First-principles data

r2SCAN gives Cu substituted for Si at the (211) twin boundary of C11b-type WSi2 (substitutional at the most open Si site, one solute per 0.85 nm²) (remark: not checked against measurements) an energy change on moving the solute from a substitutional site in bulk WSi2 to the segregation site of -0.77 eV.